DFT results

* SbOCl (antimony chloride oxide) in R3̄: r²SCAN+rVV10 formation energy -1.30 eV atom⁻¹ [experiment: SbOCl (P21/c): formation enthalpy -374 kJ/mol (single crystal, 298 K)]
* Sr₂Al₂TiGeO₁₂B₂ in R3̄: HSE06 computed min. direct gap 4.43 eV
* Mn₂NiHgO₆ in R3̄: r²SCAN+U crystallographic density Dx 7.26 g cm⁻³
* Ti₂BiNaO₂F₈ in C2: r²SCANh magnetic moment per atom 0.00 Bohr magnetons per atom
* RuMoSi in F4̄3m: r²SCAN+rVV10 formation energy -0.26 eV atom⁻¹
* AgCu₇P₁₆ in P1: r²SCAN magnetic moment per atom 0.00 Bohr magnetons per atom
* RhMg₃Y in P2₁/m, (012) surface plane: r²SCAN surface energy γ 0.95 J/m^2
* AuCu₂AgDy₄Sr₄Te₆Se₆ in Pm: Boltzmann equation in r²SCAN+rVV10 relative coherence contribution to the lattice thermal conductivity at 300 K (dispersion-corrected r2SCAN) 30 %, ratio of maximum to minimum directional lattice thermal conductivity at 300 K from the Boltzmann transport equation with the r2SCAN functional 2.40, lowest directional κL at 300 K (r2SCAN, phonon BTE) 0.41 W m⁻¹ K⁻¹, mode-averaged phonon linewidth normalized by frequency at 300 K in r2SCAN with van der Waals corrections 4.7 %, mean κ_lat at T = 300 K obtained by solving the phonon Boltzmann equation with r2SCAN force constants 0.70 W m⁻¹ K⁻¹
* Al₄Au₃Mg₄LiO₁₂ in C2/m: r²SCAN+rVV10 computed band gap Eg 1.49 eV
* HfMn3Co4 in P4/mmm: r²SCAN formation energy -0.23 eV atom⁻¹
* GaInPtCa₂As₃ in P6̄m2, (101̄3) surface plane: r²SCAN+rVV10 surface energy γ 0.95 J/m^2
* Mg₂Y₂NaAsS₄ in C2/m: r²SCAN crystallographic density Dx 3.54 g cm⁻³, ΔE vs. competing phases 80 meV/atom, cohesion energy 4.56 eV atom⁻¹
* AuAgSiSe₃ in Cc: strained cells' levels (r²SCAN, without spin-orbit coupling) CBM deformation potential E_def 3.5 eV
* SnYS₂ in R3̄m: r²SCAN+rVV10, from the optical spectrum ωp,intra 3.39 eV
* La₂(SeO₃)₃ (lanthanum(III) selenite) in Pnma: r²SCAN computed band gap Eg 4.05 eV
* ScCaTe₂ in R3̄m: r²SCAN vF (rms) 4.78 10⁵ m/s, a-axis plasma frequency 3.79 eV, ωp,b 3.79 eV, c-axis plasma frequency 2.75 eV